Calculated properties

We ran r2SCAN meta-GGA on ZrSi4C5 (space group R3m) and found that its calculated band gap is 0.96 eV. When NbReS2Se2 (space group P-6m2) is calculated with r2SCAN+rVV10, the density of states within about 0.2 eV of the Fermi level is 0.569 states/eV per atom, the spin polarisation near the Fermi level is 29.53 % and the largest spin moment on one atom is 0.564 μB. When Bi2FeInO6 (space group R3) is calculated with LDA+U, the calculated band gap is 2.03 eV. We ran DFT (PBE) on SrZnPF (space group P4/nmm) and found that its mean electron mass is 0.25 m_e. When Li4TiCO6 (space group C2) (biaxial ε∥ = -1%, (001) plane) is calculated with MS2, the calculated band gap is 4.65 eV. When CoZnO2 (space group R-3m) (input structure in space group R-3m) is calculated with DFT-LDA, the volume is 9.0 Å³/atom. When Y2Mn11Co6C3 (space group R-3m) is calculated with DFT (PBE), the volume is 11.9 Å³/atom. When WMoB4 (space group P-3m1) (biaxial ε∥ = +1.2%, (0001) plane) is calculated with DFT (PBEsol), the calculated band gap is 0.00 eV.